With r2SCAN, we obtain for a Ga atom (bonded to 4 O; 3.94 Å from the defect) at interstitial H (charge -1; as a hydroxyl; nearest metals Zn at 2.5 Å, In at 2.6 Å, Zn at 2.9 Å, In at 2.9 Å and Zn at 3.4 Å) in amorphous indium gallium zinc oxide with an atomic ratio of In:Ga:Zn = 1:1:4 (remark: not checked against measurements; a learned potential made the glass; metals trap two of the electrons, and in HSE06 such forms are almost never as stable as charge +1; includes a lasting rearrangement of the glass; without the cell's charged background, about 0.2 eV higher per unit of positive charge; with the core hole its sign may differ) a Ga 1s XPS binding energy shift (initial-state approximation) referenced to the mean of all Ga sites in the defect-free film of 0.05 eV and an initial-state Ga 1s core-level shift (CLS) from the same atom's binding energy in the pristine structure of 0.18 eV. Calculations on N at the Si site with added H near the SiO2/Si(001) interface, interface structure 3 (0.8 Å into the amorphous SiO2 from interface 1) with HISS (remark: one site in one model; includes a wider rearrangement of the stack; its rebonding leaves an atom further out short of a bond; not checked against measurements) yield a binding energy of H relative to a free H atom (positive if bound), charge state 0 before and after binding of 3.19 eV, a binding energy of H relative to a free H atom (positive if bound), charge state -1 before and after binding of 2.81 eV, an E_bind (isolated H atom reference, E_F = E_VBM(Si), > 0 if bound) of 2.68 eV, an energy required to remove H as a free atom with E_F at the center of the Si bandgap of 3.19 eV and a H detachment energy to a free atom (electron chemical potential at the Si conduction band bottom, positive if bound) of 3.03 eV. With DD-PBE0 on HSE06 geometries, we obtain for a pair made of a nitrogen interstitial and a nitrogen interstitial (N_i–N_i) in wurtzite aluminium nitride (charge -1, spin 1/2, about C1 symmetry, nucleus: Al with 4 N at 1.82 to 1.90 Å, 4.18 Å from the atom with the most spin) an e²qQ/h of ²⁷Al of -5.12 MHz and a N↑ − N↓ in the atom's Voronoi cell of 0.006 electrons. Calculations on a Ga vacancy near the interface of Al2SiO5 on GaN(0001) (6.1 Å into the GaN from interface 1, the Ga face, (0001), of GaN against Al2SiO5, at a site bonded to 4 N) with HSE06 (remark: one site in one model; this method missed its lab check) yield an ε_vert(0→-1) − E_VBM(GaN) of 2.00 eV, a relaxation energy after the vertical transition from charge 0 to -1 of 0.59 eV, an ε_vert(-1→0) − E_VBM(GaN) of 0.93 eV, a relaxation energy after the vertical transition from charge -1 to 0 of 0.48 eV and a configuration-coordinate difference ΔQ between the 0 and -1 charge states of 1.9 amu^½ Å. With r2SCAN ΔSCF, we obtain for an O atom (neighbours In at 2.12 Å (which has 4 O), In at 2.15 Å (6 O), In at 2.32 Å (6 O), In at 2.35 Å (6 O); 3.56 Å from the defect) at interstitial H (charge -1; as H on metal; nearest metals In at 2.0 Å, In at 2.1 Å, In at 2.4 Å, In at 2.8 Å and In at 3.3 Å) in glassy In2O3 (remark: not checked against measurements; a learned potential made the glass; usually not the lowest form at this charge; without the cell's charged background, about 0.2 eV higher per unit of positive charge) an oxygen 1s core-level binding energy minus its mean value in the film without defects of 0.01 eV. Calculations on vanadium at the zirconium position in monoclinic zirconium(IV) oxide [P2_1/c] (charge 0, spin 1/2, about C1 symmetry, nucleus: Zr with 7 O at 2.07 to 2.28 Å, 3.31 Å from the atom with the most spin) with PBEsol on HSE06 geometries yield a N↑ − N↓ in the atom's Voronoi cell of 0.007 electrons. With HSE06 on r2SCAN geometries, we obtain for an O atom (bonded to 2 In and 1 Ga; 3.86 Å from the defect) at an O vacancy holding one H (charge -1; as H on metal; the missing O was bonded to 3 In and 1 Ga; nearest metals Ga at 1.7 Å, In at 2.0 Å, In at 2.4 Å, In at 2.7 Å and In at 2.9 Å) in amorphous In-Ga oxide (In:Ga = 1:1) (remark: such values missed their lab check; a learned potential made the glass; the structure isn't a minimum in HSE06; it may ionize in a larger cell; metals trap two of the electrons, and in HSE06 such forms are almost never as stable as charge +1) a ¹⁷O quadrupolar coupling constant C_Q of 4.90 MHz. Calculations on an In atom (with a share of the trapped electrons; neighbours O at 2.08, 2.14, 2.31 and 2.39 Å; nearest metal Zn at 2.51 Å; 3.5 Å from the defect) at interstitial H (charge -1; as a hydroxyl; nearest metals Zn at 2.5 Å, In at 2.6 Å, In at 2.8 Å, Zn at 2.8 Å and In at 3.5 Å) in amorphous oxide of In and Zn in the atomic ratio 1:1 with r2SCAN (remark: a learned potential made the glass; it may ionize in a larger cell; metals trap two of the electrons, and in HSE06 such forms are almost never as stable as charge +1; includes a lasting rearrangement of the glass) yield a defect-induced increase in the s-electron population of the atom's sphere of 0.16. Calculations on Ca/Ti co-substituted wurtzite Al0.67Sc0.33N with cation-site fractions of 8.33% Ca and 8.33% Ti (stress-free, one quasi-random Al24Sc16Ti4Ca4N48 cell) with r2SCAN yield an ε_11^S (static, ⊥ c) of 10.54 and a static relative permittivity ε_r along c at constant strain of 15.09. Calculations on Na on C's site in C [Fd-3m] (charge -2, spin 1/2, about C3v symmetry, nucleus: C with 3 C at 1.46 Å and 1 Na at 1.91 Å, 3.15 Å from the atom with the most spin, mean of 3 alike) with HSE06 yield a ¹³C Fermi contact term a of 5.84 MHz, a ¹³C anisotropic hyperfine parameter b (A∥ = a + 2b) of 4.71 MHz, a N↑ − N↓ in the atom's Voronoi cell of 0.035 electrons, a spin-up minus spin-down s occupation in the atom's PAW sphere of 0.002 electrons and a site-projected net spin of p character (PAW sphere) of 0.023 electrons. With HISS + transition-state theory with r2SCAN prefactors, we obtain for hydrogen interstitial (H_i) in a-In-Si-Zn-O with In:Si:Zn = 3:1:2 (mean over sites) (remark: a learned potential made the glass; not checked against measurements; in r2SCAN it would probably ionise first at some sites; a larger cell would probably lower r2SCAN's barrier at some sites) a log10(k/s⁻¹) for the lowest-barrier M–H → hydroxyl conversion at 100 °C, q = -1 of -2.5, a log10(k/s⁻¹) for the lowest-barrier M–H → hydroxyl conversion at 250 °C, q = -1 of 2.0 and a log10(k/s⁻¹) for the lowest-barrier M–H → hydroxyl conversion at 400 °C, q = -1 of 4.5. Calculations on an O atom (bonded to 1 In and 2 Ga; 3.08 Å from the defect) at an O vacancy holding one H (charge +1; as H on metal; the missing O was bonded to 1 In and 2 Ga; nearest metals Ga at 1.8 Å, In at 2.2 Å, Ga at 2.5 Å, Ga at 3.4 Å and Ga at 3.8 Å) in amorphous In-Ga-Zn oxide (In:Ga:Zn = 2:3:1) with LAK on r2SCAN geometries (remark: such values missed their lab check; a learned potential made the glass) yield a ¹⁷O quadrupolar coupling constant C_Q of 5.10 MHz. Calculations on interstitial H near the interface of HfSiO4 on Si(001) (6.8 Å into the amorphous HfSiO4 from interface 1, the upper (001) face of Si against HfSiO4, bonded to 1 O at charge +1, bonded to 1 Hf at charge -1) with HSE06 (remark: one site in one model; this method missed its lab check; includes rebonding) yield a configuration-coordinate difference ΔQ between the +1 and -1 charge states of 12.1 amu^½ Å. With r2SCAN on HSE06 geometries, we obtain for a pair made of a carbon-on-silicon antisite defect and fluorine at the carbon position (C_Si–F_C) in 4H-carborundum (4H polytype, charge 0, spin 1/2, on the hexagonal site of Si and the quasi-cubic site of C, about Cs symmetry, nucleus: Si with 4 C at 1.88 to 1.91 Å, 2.8 Å from the atom with the most spin, mean of 2 alike) a N↑ − N↓ in the atom's Voronoi cell of 0.013 electrons. Calculations on gold at the aluminum position (Au_Al) in YAG (yttrium aluminium garnet) (on the 24d site with 4 O neighbours at a mean 1.77 Å) with HSE06 yield a zero-phonon line (ZPL) for electron capture at q = 0 of 3.35 eV, a reorganization energy for electron capture by the q = 0 defect of 1.97 eV, a ⟨ħω⟩ (e⁻ capture, initial q = 0) of 64 meV, a HR factor S, lower limit (e⁻ capture, charge state 0) of 30.8, a classical barrier for nonradiative electron capture in the 0 charge state of 0.24 eV and a vertical emission energy for radiative electron capture by the 0 state of 1.37 eV. With r2SCAN-D4/SMD//B3LYP-D4, we obtain for the Si-Si bond of Si(OH)2-Si on an edge of an H-terminated ten-atom silicon cluster (a (100) surface model), oxidized by H2O2 in the presence of F⁻ in water (3 further explicit waters, etchant at 1 mol/L, its parts already together, an alternative to the lowest path found, multistep oxidation) (remark: this method missed its lab check) an effective activation Gibbs energy at 25 °C (maximum rise above the lowest preceding minimum, reactants included) of 52.4 kJ/mol.